First-principles data

crystal; space group; functional; bulk modulus [GPa]
ScTaMn4; F-43m; LDA; 240